{"formula": "Cs2PbSnI6", "sg": "P4/m", "xc": "PBE", "remark": "doubtful: it includes the strain energy of another functional's geometry", "formation energy per atom [eV/atom]": -1.14}